r2SCAN-D4/SMD//B3LYP-D4 gives the aqueous cleavage of the Si-O bond of Si(OH)3-OSO2OH (a cluster model of SiO2 in sulfuric acid) by water (associative pathway in pure water, 3 extra explicit H2O) (remark: this method missed its lab check) a Gibbs energy of activation at 25 °C taken as the largest increase from the reactants or any preceding minimum of 35.9 kJ mol⁻¹ and a per-bond log10 TST rate (rate in s⁻¹) in water alone at T = 25 °C of 6.5.

DLPNO-CCSD(T)/CBS//B3LYP-D4 plus ωB97M-V/SMD solvation gives the aqueous cleavage of the Si-Cl bond of Si(SiH3)3-Cl (a cluster model of silicon after a halogen's etch) by OH⁻ (3 further explicit waters, etchant at 1 mol/L, direct path with no adduct) (remark: this method missed its lab check; rough, as its top isn't a saddle) a Gibbs energy of activation at 25 °C taken as the largest increase from the reactants or any preceding minimum of 49.0 kJ mol⁻¹ and a per-bond log10 TST rate (rate in s⁻¹) for 1 M etchant at T = 25 °C of 4.2.

ωB97M-V/SMD//B3LYP-D4 gives the aqueous oxidation of the Si-Si bond of SiF-Si at a corner of a ten-atom cage cut from silicon and capped with H, as on a (111) face (a cluster model of silicon) by HO2⁻ (explicit solvation by 3 extra H2O, etchant conc. 1 M, nonconcerted oxidation, alternate mechanism to the lowest found) (remark: this method missed its lab check) a Gibbs energy of activation at 25 °C taken as the largest increase from the reactants or any preceding minimum of 74.6 kJ mol⁻¹.

ωB97M-V/SMD//B3LYP-D4 predicts that Al–O bond cleavage in Al(OH)F(H2O)-OAl(OH)2(H2O) (a cluster model of Al2O3) by H3PO4 in aqueous solution (3 additional explicit water molecules, 1 M etchant, pathway in which the metal first binds the incoming group) (remark: this method missed its lab check; the metal has fewer neighbors than in many solids, so may react far more easily than its film; the metal may hold too few waters; ωB97M-V's barriers on metals are below measured ones; forms with a further bridge, which can be much lower, were left out) has a Gibbs energy of activation at 25 °C taken as the largest increase from the reactants or any preceding minimum of 46.1 kJ mol⁻¹ and a per-bond log10 TST rate (rate in s⁻¹) for 1 M etchant at T = 25 °C of 4.7.

PBE0-D3(BJ)/SMD//B3LYP-D4 gives the aqueous cleavage of the Si-N bond of Si(OH)3-NH2 (a cluster model of silicon nitride) by water (helped by acetic acid) (3 further explicit waters, etchant at 1 mol/L, an alternative to the lowest path found, associative path) (remark: this method missed its lab check; ωB97M-V's Si-N barriers are far below those from measured etch rates) a Gibbs energy of activation at 25 °C taken as the largest increase from the reactants or any preceding minimum of 23.6 kJ mol⁻¹.

r2SCAN-D4/SMD//B3LYP-D4 gives the aqueous cleavage of the Ti-O bond of Ti(OH)3-OTi(OH)3 (a cluster model of TiO2) by HBr (3 further explicit waters, etchant at 1 mol/L, its parts already together, a path on which the metal first binds the new group) (remark: this method missed its lab check; the metal has fewer neighbors than in many solids, so may react far more easily than its film; the metal may hold too few waters; ωB97M-V's barriers on metals are below measured ones; forms with a further bridge, which can be much lower, were left out) a Gibbs energy of activation at 25 °C taken as the largest increase from the reactants or any preceding minimum of 57.9 kJ mol⁻¹ and a per-bond log10 TST rate (rate in s⁻¹) for 1 M preassociated etchant at T = 25 °C of 2.6.

PBE0-D3(BJ)/SMD//B3LYP-D4 gives Ga–O bond cleavage in Ga(OH)2(H2O)-OGa(OH)2(H2O) (a cluster model of Ga2O3) by H2SO4 in aqueous solution (pathway with the new ligand coordinating to the metal first, 3 additional explicit waters, preformed etchant complex at 1 mol/L) (remark: this method missed its lab check; the metal has fewer neighbors than in many solids, so may react far more easily than its film; the metal may hold too few waters; ωB97M-V's barriers on metals are below measured ones; forms with a further bridge, which can be much lower, were left out) a Gibbs energy of activation at 25 °C taken as the largest increase from the reactants or any preceding minimum of 56.2 kJ mol⁻¹ and a per-bond log10 TST rate (rate in s⁻¹) for 1 M preassociated etchant at T = 25 °C of 2.9.

ωB97M-V/C-PCM//B3LYP-D4 gives the wet-etch reaction in which aqueous OH⁻ breaks the Si-Si bond of silicon modeled as a Si(SiH3)2F-SiH3 cluster (3 additional explicit water molecules, 1 M etchant, associative mechanism) (remark: this method missed its lab check; rough, as its top isn't a saddle) a Gibbs energy of activation at 25 °C taken as the largest increase from the reactants or any preceding minimum of 23.8 kJ mol⁻¹ and a per-bond log10 TST rate (rate in s⁻¹) for 1 M etchant at T = 25 °C of 8.6.

ωB97M-V/C-PCM//B3LYP-D4 gives the aqueous cleavage of the Si-O bond of Si(CH2Cl)(OH)2-OSiH3 (a cluster model of a low-k film or a silane's monolayer) by H3PO4 (3 additional explicit water molecules, 1 M etchant, associative mechanism) (remark: this method missed its lab check) a Gibbs energy of activation at 25 °C taken as the largest increase from the reactants or any preceding minimum of 82.4 kJ mol⁻¹ and a per-bond log10 TST rate (rate in s⁻¹) for 1 M etchant at T = 25 °C of -1.6.

ωB97M-V/C-PCM//B3LYP-D4 gives the aqueous cleavage of the Sn-O bond of Sn(OH)3-OZn(OH)(H2O)2 (a cluster model of an oxide of In, Ga, Zn or Sn, such as IGZO or ITO) by H2O2 (keeping its O-O bond) (3 additional explicit water molecules, 1 M etchant, pathway in which the metal first binds the incoming group) (remark: this method missed its lab check; another path, with a much lower barrier, may be taken instead; the metal has fewer neighbors than in many solids, so may react far more easily than its film; the metal may hold too few waters; ωB97M-V's barriers on metals are below measured ones; forms with a further bridge, which can be much lower, were left out) a Gibbs energy of activation at 25 °C taken as the largest increase from the reactants or any preceding minimum of 69.8 kJ mol⁻¹ and a per-bond log10 TST rate (rate in s⁻¹) for 1 M etchant at T = 25 °C of 0.6.

ωB97M-V/C-PCM//B3LYP-D4 predicts that the aqueous cleavage of the Si-O bond of SiF3-OSiH3 (a cluster model of SiO2) by HO2⁻ (keeping its O-O bond) (3 further explicit waters, etchant at 1 mol/L, an alternative to the lowest path found, associative path) (remark: this method missed its lab check; rough, as a constrained structure stands in for a saddle) has a Gibbs energy of activation at 25 °C taken as the largest increase from the reactants or any preceding minimum of 74.3 kJ mol⁻¹.

PBE0-D3(BJ)/SMD//B3LYP-D4 gives the aqueous cleavage of the Si-H bond of Si(AsH2)(SiH3)(OH)-H (a cluster model of silicon with arsenic) by water (3 further explicit waters, in pure water, an alternative to the lowest path found, associative path) (remark: this method missed its lab check) a Gibbs energy of activation at 25 °C taken as the largest increase from the reactants or any preceding minimum of 101.4 kJ mol⁻¹.